First-principles data

Calculations on tetragonal Ni9Al2As in P4/mmm with r2SCAN yield a volume per atom of 11.0 A^3/atom.